compound & method & valence offset (film less substrate) [eV] & conduction offset (film less substrate) [eV] \\
\hline
zinc-blende ZnTe (110) grown on cubic ScPtSb (110) & r2SCAN+rVV10 with HSE06 band edges & -1.46 & -0.202 \\